| crystal | symmetry | measured | functional | result |
|---|---|---|---|---|
| AlGaFe2 | I4/mmm, no. 139 | - | r²SCAN | ρ_calc 6.83 g cm⁻³; ΔE vs. competing phases 59 meV per atom; cohesive energy Ec 4.07 eV atom⁻¹; D(EF) 0.23 per eV per atom |
| Be4NiLa | P-6m2, no. 187 | - | r²SCAN+rVV10 | ρ_calc 4.92 g cm⁻³; ΔE vs. competing phases 213 meV per atom; cohesive energy Ec 4.13 eV atom⁻¹; D(EF) 0.50 per eV per atom |
| AlBr2F | Cmc2_1, no. 36 | - | r²SCAN | ρ_calc 2.46 g cm⁻³; ΔE vs. competing phases 64 meV per atom; cohesive energy Ec 3.84 eV atom⁻¹ |
| PtNa2Br6 | P-3, no. 147 | - | r²SCAN+rVV10 | ρ_calc 4.49 g cm⁻³; cohesive energy Ec 2.90 eV atom⁻¹ |
| Cu4SeCl4 | I-4 | - | r²SCAN+rVV10 | ρ_calc 4.24 g cm⁻³; cohesive energy Ec 3.31 eV atom⁻¹; D(EF) 0.809 per eV per atom |
| CeTh2O6 | P-3m1 | - | r²SCAN+rVV10 | ρ_calc 9.14 g cm⁻³; ΔE vs. competing phases 7 meV per atom; cohesive energy Ec 7.89 eV atom⁻¹ |
| Hf3N4 | R-3m | Hf3N4 (cubic (c-Hf3N4), I-43d): density 13.06 g/cm³ | r²SCAN+rVV10 | ρ_calc 11.79 g cm⁻³; cohesive energy Ec 7.48 eV atom⁻¹ |
| BaBH4Br | R3m, no. 160 | - | r²SCAN | ρ_calc 3.45 g cm⁻³; ΔE vs. competing phases 1 meV per atom; cohesive energy Ec 3.61 eV atom⁻¹ |
| InPt5Si | P4/mmm, no. 123 | - | r²SCAN | ρ_calc 16.69 g cm⁻³; ΔE vs. competing phases -5 meV per atom; cohesive energy Ec 5.67 eV atom⁻¹; D(EF) 0.42 per eV per atom |
| Pd6SiP | Amm2 | - | r²SCAN | ρ_calc 10.03 g cm⁻³; ΔE vs. competing phases 31 meV per atom; cohesive energy Ec 4.61 eV atom⁻¹; D(EF) 0.33 per eV per atom |
| K4PdH4Te | I4/mmm | - | r²SCAN | ρ_calc 2.50 g cm⁻³; ΔE vs. competing phases 45 meV per atom; cohesive energy Ec 2.48 eV atom⁻¹ |
| Ge2ClF3 | C2221 | - | r²SCAN+rVV10 | ρ_calc 3.50 g cm⁻³; ΔE vs. competing phases 53 meV per atom; cohesive energy Ec 3.87 eV atom⁻¹ |
| Rh3BeZnSi | P3m1 | - | r²SCAN | ρ_calc 9.39 g cm⁻³; ΔE vs. competing phases 38 meV per atom; cohesive energy Ec 5.12 eV atom⁻¹; D(EF) 0.18 per eV per atom |
| Cu5Li12Cl9 | Amm2, no. 38 | - | rev-vdW-DF2 | ρ_calc 2.91 g cm⁻³; D(EF) 0.10 per eV per atom |
| Li2FeF5 | Cm | - | r²SCAN+U | ρ_calc 3.21 g cm⁻³; ΔE vs. competing phases 43 meV per atom |
| PbGe2Se3 | Cmc2_1, no. 36 | - | r²SCAN+rVV10 | ρ_calc 6.45 g cm⁻³; ΔE vs. competing phases 47 meV per atom; cohesive energy Ec 3.56 eV atom⁻¹ |
| β-ZrSi | Cmcm, no. 63 | ZrSi (phase not stated): density 5.56 g/cm³ (X-ray) | r²SCAN | ρ_calc 5.62 g cm⁻³; ΔE vs. competing phases -103 meV per atom; cohesive energy Ec 6.16 eV atom⁻¹; D(EF) 0.24 per eV per atom |
| KGeAs | P63mc | - | r²SCAN+rVV10 | ρ_calc 3.86 g cm⁻³; ΔE vs. competing phases 25 meV per atom; cohesive energy Ec 3.09 eV atom⁻¹ |
| PbCs4Se3 | Amm2, no. 38 | - | GGA-PBE | ρ_calc 4.32 g cm⁻³; ΔE vs. competing phases 45 meV per atom; cohesive energy Ec 2.62 eV atom⁻¹ |
| Pt2SrGe2 | I4/mmm, no. 139 | - | r²SCAN | ρ_calc 10.31 g cm⁻³; ΔE vs. competing phases 68 meV per atom; cohesive energy Ec 4.97 eV atom⁻¹; D(EF) 0.49 per eV per atom |
| SnTl2F6 | P-3m1, no. 164 | - | r²SCAN | ρ_calc 7.02 g cm⁻³; ΔE vs. competing phases -56 meV per atom; cohesive energy Ec 3.88 eV atom⁻¹ |
| LiSrBi2Br | P4/nmm | - | r²SCAN+rVV10 | ρ_calc 5.32 g cm⁻³; cohesive energy Ec 2.73 eV atom⁻¹; D(EF) 0.479 per eV per atom |
| RaPoO3 | P21/c | - | r²SCAN+rVV10 | ρ_calc 9.03 g cm⁻³; ΔE vs. competing phases -57 meV per atom; cohesive energy Ec 4.53 eV atom⁻¹ |
| SnNaN | P6_3mc, no. 186 | - | r²SCAN | ρ_calc 4.94 g cm⁻³; ΔE vs. competing phases 13 meV per atom |